Simulation summary

With r²SCAN, we obtain for cleavage along the (100) plane of NiSi (space group Pnma, #62) (MnP-type structure, axes b < a < c, cut between atomic planes 0.73 Å apart, with Si outermost on both sides) a cohesive stress at a rigid separation of 1.4 Å of 18.0 GPa, a cohesive stress at a rigid separation of 1.9 Å of 7.69 GPa, a cohesive stress at a rigid separation of 2.6 Å of 2.71 GPa and a cohesive stress at a rigid separation of 3.6 Å of 0.54 GPa.
Calculations on (01-12) cleavage through a layer of substitutional Ca on Al sites in Al2O3 (space group R-3c, #167) (corundum-type structure, 2.05 Ca per nm² or 1 per 2 primitive cells of the plane, neutral cell, cut between atomic planes 1.35 Å apart, with O outermost on both sides) with r²SCAN yield a cohesive stress at a rigid separation of 2.2 Å of 3.76 GPa.
With r²SCAN, we obtain for (001) cleavage through a layer of substitutional Ta on Mo sites in MoSi2 (space group I4/mmm, #139) (C11b structure, 2.44 Ta per nm² or 1 per 4 primitive cells of the plane, neutral cell, cut between atomic planes 1.33 Å apart, with Si outermost on both sides) a cohesive stress at a rigid separation of 2.2 Å of 5.13 GPa.
Calculations on (111) cleavage through a layer of substitutional Sn on Cu sites in Cu (space group Fm-3m, #225) (9.04 Sn per nm² or 1 per 2 primitive cells of the plane, neutral cell, cut between atomic planes 2.06 Å apart) with r²SCAN (remark: the guests by themselves already part the crystal) yield a cohesive stress at a rigid separation of 0.25 Å of 7.13 GPa, a cohesive stress at a rigid separation of 0.45 Å of 8.73 GPa, a cohesive stress at a rigid separation of 0.51 Å of 8.81 GPa, a cohesive stress at a rigid separation of 0.65 Å of 8.52 GPa, a cohesive stress at a rigid separation of 0.9 Å of 7.29 GPa and a cohesive stress at a rigid separation of 1.4 Å of 4.41 GPa.
With r²SCAN, we obtain for decohesion at a (111) layer of interstitial hydrogen atoms in Ir (space group Fm-3m, #225) (15.63 H per nm² or 1 per primitive cell of the plane, neutral cell, cut between atomic planes 2.22 Å apart) a cohesive stress at a rigid separation of 2.2 Å of 1.68 GPa.
Calculations on cleavage along the (01-12) plane of SiC (space group P6_3mc, #186) (4H polytype, a corrugated cut whose sides interlock by 0.10 Å, with C outermost on one side and Si on the other) with r²SCAN yield a cohesive stress at a rigid separation of 1.05 Å of 55.1 GPa, a cohesive stress at a rigid separation of 1.4 Å of 31.2 GPa, a cohesive stress at a rigid separation of 1.9 Å of 10.7 GPa, a cohesive stress at a rigid separation of 2.6 Å of 2.24 GPa and a cohesive stress at a rigid separation of 3.6 Å of 0.58 GPa.
With r2SCAN+rVV10, we obtain for cleavage on the (11-20) plane of C (space group P63/mmc) (graphitic structure, cut between atomic planes 1.23 Å apart) a cohesive stress at a rigid separation of 0.15 Å of 74.1 GPa, a cohesive stress at a rigid separation of 0.3 Å of 106.9 GPa, a cohesive stress at a rigid separation of 0.45 Å of 117.2 GPa, a cohesive stress at a rigid separation of 0.5 Å of 117.7 GPa, a cohesive stress at a rigid separation of 0.6 Å of 115.6 GPa and a cohesive stress at a rigid separation of 0.8 Å of 104.3 GPa.
With r²SCAN, we obtain for (100) cleavage through a layer of substitutional Mn on Ti sites in TiN (space group Fm-3m, #225) (2.79 Mn per nm² or 1 per 4 primitive cells of the plane, neutral cell, cut between atomic planes 2.12 Å apart, with Ti and N outermost on both sides) a cohesive stress at a rigid separation of 0.25 Å of 27.1 GPa, a cohesive stress at a rigid separation of 0.38 Å of 29.2 GPa, a cohesive stress at a rigid separation of 0.45 Å of 28.9 GPa, a cohesive stress at a rigid separation of 0.65 Å of 25.1 GPa, a cohesive stress at a rigid separation of 0.9 Å of 18.2 GPa and a cohesive stress at a rigid separation of 1.4 Å of 7.88 GPa.
With r²SCAN, we obtain for cleavage along the (100) plane of BeTe (space group F-43m, #216) (cut between atomic planes 1.42 Å apart, with Be outermost on one side and Te on the other) a cohesive stress at a rigid separation of 1.05 Å of 22.9 GPa, a cohesive stress at a rigid separation of 1.4 Å of 17.9 GPa, a cohesive stress at a rigid separation of 1.9 Å of 8.30 GPa, a cohesive stress at a rigid separation of 2.6 Å of 2.67 GPa and a cohesive stress at a rigid separation of 3.6 Å of 0.56 GPa.
With r²SCAN, we obtain for (100) cleavage through a layer of substitutional Ag on Mo sites in Mo (space group Im-3m, #229) (2.52 Ag per nm² or 1 per 4 primitive cells of the plane, neutral cell, cut between atomic planes 1.58 Å apart) (remark: r2SCAN probably overstates the clean faces' magnetism) a cohesive stress at a rigid separation of 0.25 Å of 25.5 GPa, a cohesive stress at a rigid separation of 0.45 Å of 34.6 GPa, a cohesive stress at a rigid separation of 0.65 Å of 36.8 GPa, a cohesive stress at a rigid separation of 0.9 Å of 34.1 GPa, a cohesive stress at a rigid separation of 1.4 Å of 24.3 GPa and a cohesive stress at a rigid separation of 2.2 Å of 10.8 GPa.
With r²SCAN, we obtain for cleavage along the (100) plane of BaZrO3 (space group Pm-3m, #221) (cubic perovskite structure, cut between atomic planes 2.10 Å apart, with Zr and O outermost on one side and Ba and O on the other) a cohesive stress at a rigid separation of 0.15 Å of 12.0 GPa, a cohesive stress at a rigid separation of 0.3 Å of 17.0 GPa, a cohesive stress at a rigid separation of 0.45 Å of 18.3 GPa, a cohesive stress at a rigid separation of 0.6 Å of 17.7 GPa, a cohesive stress at a rigid separation of 0.8 Å of 15.6 GPa and a cohesive stress at a rigid separation of 1.05 Å of 12.4 GPa.
With r²SCAN, we obtain for decohesion at a (111) layer of interstitial hydrogen atoms in Rh (space group Fm-3m, #225) (31.98 H per nm² or 2 per primitive cell of the plane, neutral cell, cut between atomic planes 2.19 Å apart) (remark: the guests' form in the crystal is probably only metastable) a cohesive stress at a rigid separation of 0.25 Å of 18.9 GPa, a cohesive stress at a rigid separation of 0.45 Å of 21.8 GPa, a cohesive stress at a rigid separation of 0.65 Å of 20.1 GPa, a cohesive stress at a rigid separation of 0.9 Å of 15.5 GPa, a cohesive stress at a rigid separation of 1.4 Å of 7.83 GPa and a cohesive stress at a rigid separation of 2.2 Å of 2.51 GPa.